formula, case, functional, remark, "minimum segregation energy over all sites, relative to a substitutional site in bulk W (negative if bound) [eV]"
magnesium at the Σ5 (210)[001] symmetric tilt grain boundary in bcc tungsten, solute concentration at the boundary of 1 atom/0.90 nm², r²SCAN, this method missed its lab check, -0.90